At the r2SCAN+rVV10 level, AgF6LiSi (space group P-31c, trigonal) shows a bulk modulus of 54 GPa.